{"formula": "SnZnSe₂", "sg": "P-6m2", "xc": "rev-vdW-DF2", "volume [Å³/atom]": 30.6}
{"formula": "B₃PSb₂", "sg": "P3m1", "xc": "PBE+SOC", "computed smallest direct gap [eV]": 0.875}
{"formula": "SnSi₇", "sg": "P-43m", "case": "under biaxial strain of +0.5% in the (001) plane", "xc": "AM05", "energy relative to the unstrained cell [meV/atom]": 0.471, "mean in-plane stress, positive in tension [GPa]": 0.723}
{"formula": "LiCa2BiO4", "sg": "P4/mmm", "xc": "GGA-PBE", "density [g/cm³]": 4.974, "mean distance to the nearest neighbour [Å]": 2.243, "lattice constant a [Å]": 4.285, "lattice constant c [Å]": 6.548, "mean distance from the Bi site to its 4 nearest neighbours [Å]": 2.142}
{"formula": "NbLi", "sg": "Pmma", "xc": "r²SCAN", "density [g/cm³]": 4.710, "mean distance to the nearest neighbour [Å]": 2.629, "lattice constant a [Å]": 4.745, "lattice constant b [Å]": 2.675, "lattice constant c [Å]": 5.548, "mean distance from the Li site to its 12 nearest neighbours [Å]": 2.978}
{"formula": "DyPt₂Si₂", "sg": "P4/nmm", "xc": "CHGNet 0.3.0 (machine-learned potential)", "volume [Å³/atom]": 17.4}
{"formula": "LaIn₂N₃", "sg": "P-3m1", "case": "P3m1 configuration, 33% heteroatomic pairs", "xc": "LDA", "remark": "doubtful: it includes the strain energy of another functional's geometry", "energy relative to the P-3m1 order with 33% unlike pairs [meV/atom]": 3.158}
{"formula": "Co₅O₈", "sg": "F-43m", "xc": "LDA", "net magnetic moment [μB/atom]": 0.38}
{"formula": "Cs₂AuCuO₂", "sg": "C2/m", "xc": "PBE+U+D4", "volume [Å³/atom]": 28.3}
{"formula": "Fe7Co", "sg": "Im-3m", "xc": "GGA-PBE", "density of states within about 0.2 eV of the Fermi level [states/eV per atom]": 0.739, "spin polarisation near the Fermi level [%]": 30.25, "largest spin moment on one atom [μB]": 2.477}
{"formula": "La₂ScAlO₆", "sg": "I4/m", "xc": "GGA-PBEsol", "volume [Å³/atom]": 11.9}
{"formula": "HfTiCu₂Ge₂", "sg": "Cmcm", "xc": "GGA-PBEsol", "formation energy [eV/atom]": -0.53}
{"formula": "W3MoO12", "sg": "P4/mmm", "case": "-3% uniaxial strain along [100]", "xc": "PET-MAD-S 1.6 (machine-learned potential)", "energy relative to the unstrained cell [meV/atom]": 24.38, "uniaxial stress, positive in tension [GPa]": -20.54}
{"formula": "wurtzite cadmium(II) selenide", "sg": "P6₃mc", "case": "under biaxial strain of +0.8% in the (11-20) plane", "xc": "PET-OMAD-S (machine-learned potential)", "energy relative to the unstrained cell [meV/atom]": 0.721, "mean in-plane stress, positive in tension [GPa]": 0.533}
{"formula": "hcp lutecium", "case": "uniaxial [0001] strain of -2.25%, laterally clamped", "xc": "GGA-PBE", "lowest optical phonon at the zone centre (negative if imaginary) [cm⁻¹]": 72.92}
{"formula": "Na₂TaNbO₆", "sg": "R3", "case": "under biaxial strain of +3% in the (0001) plane", "xc": "SevenNet-0+D3(BJ) (machine-learned potential)", "energy relative to the unstrained cell [meV/atom]": 15.02, "mean in-plane stress, positive in tension [GPa]": 6.389}
{"formula": "Sn₂MnO₄", "sg": "Fmmm", "xc": "GGA-PBEsol", "formation energy [eV/atom]": -1.32}
{"formula": "CdI2-type palladium ditelluride", "case": "under biaxial strain of +1% in the (0001) plane", "xc": "LDA", "density of states within about 0.2 eV of the Fermi level [states/eV per atom]": 0.504}
{"formula": "SiGe", "sg": "P3m1", "xc": "PET-MAD-S 1.6 (machine-learned potential)", "shear modulus (Hill average) [GPa]": 47.92, "Young's modulus (Hill average) [GPa]": 119.6, "elastic constant C11 [GPa]": 148.3, "elastic constant C12 [GPa]": 51.12, "elastic constant C13 [GPa]": 36.72, "elastic constant C33 [GPa]": 167.2}
{"formula": "ZrSnSSe₃", "case": "ultrathin sheet, uniaxial strain εxx = +2.4%, x ∥ shortest lattice vector", "xc": "LDA", "computed band gap [eV]": 0.00}
{"formula": "GaYN₂", "sg": "P3m1", "xc": "GW (G0W0 from PBEsol)", "computed band gap [eV]": 1.57}
{"formula": "CoSb₆Te₂", "sg": "P-62m", "case": "under an applied pressure of 3 GPa", "xc": "LDA", "volume [Å³/atom]": 23.9}
{"formula": "zinc-blende BP", "sg": "F-43m", "case": "+2.25% biaxial strain in the (001) plane, other dimensions held", "xc": "GFN1-xTB (tight binding)", "lowest optical phonon at the zone centre (negative if imaginary) [cm⁻¹]": 744.5}
{"formula": "TaNbW₂C₄", "sg": "P2/m", "xc": "PET-OMat-S (machine-learned potential)", "bulk modulus [GPa]": 327}